1. TbNiGe3 in Cmmm, (131) surface: r2SCAN meta-GGA adsorption energy of whole CH4 in r2SCAN -0.21 eV
2. Nd2SiS (010) surface in Cmcm, #63: r2SCAN meta-GGA adsorption energy of whole CH4 in r2SCAN -0.11 eV
3. Ba6Ga7O16 in I-43d, (100) surface: r2SCAN meta-GGA adsorption energy of whole CH4 in r2SCAN -0.22 eV
4. LaHgGa (10-12) surface in P6_3mc, #186: r2SCAN meta-GGA adsorption energy of whole CH4 in r2SCAN -0.23 eV
5. MgIrIn4 (100) surface in I4/mcm, #140: r2SCAN meta-GGA adsorption energy of whole CH4 in r2SCAN -0.10 eV
6. Ga2Te3 in Cc, (010) surface: r2SCAN meta-GGA adsorption energy of whole CH4 in r2SCAN -0.10 eV
7. C-type Yb2Si2O7 (110) surface: r2SCAN meta-GGA adsorption energy of whole CH4 in r2SCAN -0.22 eV
8. CuAl2-type Ta2Ni in I4/mcm, (211) surface: r2SCAN meta-GGA adsorption energy of whole CH4 in r2SCAN -0.27 eV
9. DyNi2As2 (103) surface in I4/mmm, #139: r2SCAN meta-GGA adsorption energy of whole CH4 in r2SCAN -0.17 eV
10. Y5Ge4 (100) surface in Cmce, #64: r2SCAN meta-GGA adsorption energy of whole CH4 in r2SCAN -0.21 eV
11. SmNiSi3 (131) surface in Cmmm, #65: r2SCAN meta-GGA adsorption energy of whole CH4 in r2SCAN -0.23 eV
12. A15 Nb3Te (100) surface: r2SCAN meta-GGA adsorption energy of whole CH4 in r2SCAN -0.18 eV
13. LaTaSi in P4/nmm, (001) surface: r2SCAN meta-GGA adsorption energy of whole CH4 in r2SCAN -0.12 eV
14. Ti5Sb (010) surface in Cmmm, #65: r2SCAN meta-GGA adsorption energy of whole CH4 in r2SCAN -0.09 eV
15. ordered Hf0.75Ti0.25C (01-18) surface in R-3m, #166: r2SCAN meta-GGA adsorption energy of whole CH4 in r2SCAN -0.12 eV
16. Ca3Au2In3 (11-21) surface in P-62m, #189: r2SCAN meta-GGA adsorption energy of whole CH4 in r2SCAN -0.17 eV